Computed values

HSE06 on r²SCAN+rVV10 geometries gives GaS multilayer (N = 4) with stacking sequence (AbbA)(BaaB)(AccA)(CaaC) (stacking written from the bottom layer up, anion sites capitalized) (remark: not checked against measurements) a mean on-site electrostatic potential of layer 2 with respect to that of layer 1 (layers labeled from the bottom) of 6.9 mV, a mean on-site electrostatic potential of layer 3 with respect to that of layer 2 (layers labeled from the bottom) of -7.1 mV and a mean on-site electrostatic potential of layer 4 with respect to that of layer 3 (layers labeled from the bottom) of -6.8 mV.
rev-vdW-DF2 gives a WS<sub>2</sub> multilayer of 6 layers stacked AbA CaC AbA BcB CaC AbA (stacking written from the bottom layer up, anion sites capitalized) (remark: not checked against measurements) a mean on-site electrostatic potential of layer 2 with respect to that of layer 1 (layers labeled from the bottom) of 68.4 mV, a mean on-site electrostatic potential of layer 3 with respect to that of layer 2 (layers labeled from the bottom) of -60.6 mV, a mean on-site electrostatic potential of layer 4 with respect to that of layer 3 (layers labeled from the bottom) of -61.1 mV, a mean on-site electrostatic potential of layer 5 with respect to that of layer 4 (layers labeled from the bottom) of -61.2 mV and a mean on-site electrostatic potential of layer 6 with respect to that of layer 5 (layers labeled from the bottom) of -68.8 mV.
HSE06 on r²SCAN+rVV10 geometries gives 4-layer GaSe in the AbbA-BaaB-AbbA-BaaB stacking order (stacking written from the bottom layer up, anion sites capitalized) (remark: not checked against measurements) a mean on-site electrostatic potential of layer 2 with respect to that of layer 1 (layers labeled from the bottom) of 8.5 mV, a mean on-site electrostatic potential of layer 3 with respect to that of layer 2 (layers labeled from the bottom) of 0.0 mV and a mean on-site electrostatic potential of layer 4 with respect to that of layer 3 (layers labeled from the bottom) of -8.5 mV.
HSE06 on r²SCAN+rVV10 geometries predicts that 6-layer WSe<sub>2</sub> (stacking AbA/CaC/AbA/CaC/AbA/BcB) (stacking written from the bottom layer up, anion sites capitalized) (remark: not checked against measurements) has a mean on-site electrostatic potential of layer 2 with respect to that of layer 1 (layers labeled from the bottom) of 51.8 mV, a mean on-site electrostatic potential of layer 3 with respect to that of layer 2 (layers labeled from the bottom) of -44.2 mV, a mean on-site electrostatic potential of layer 4 with respect to that of layer 3 (layers labeled from the bottom) of 44.4 mV, a mean on-site electrostatic potential of layer 5 with respect to that of layer 4 (layers labeled from the bottom) of -45.9 mV and a mean on-site electrostatic potential of layer 6 with respect to that of layer 5 (layers labeled from the bottom) of -52.5 mV.
optB86b-vdW predicts that a 3-layer stack of α-In2Se3-type In2S3 (fourfold side up) in AcBbA BaCcB CbAaC stacking (sites lettered from the bottom, anions in capitals) (remark: not checked against measurements; rough, as the gap is nearly or fully closed) has a mean on-site electrostatic potential of layer 2 with respect to that of layer 1 (layers labeled from the bottom) of 729.2 mV and a mean on-site electrostatic potential of layer 3 with respect to that of layer 2 (layers labeled from the bottom) of 757.3 mV.